Simulation summary

CH2C(C)CH(ads) on CN-precovered Ru(0001) with a CN areal density of 3.9 × 10^14 cm⁻², surface cell area 1.02 nm²
functional: rev-vdW-DF2
remark: this method missed its lab check on clean surfaces
formation energy (against CH4(g) and H2(g)): 4.48 eV
change in adsorption energy from the clean surface (positive if weaker): 0.56 eV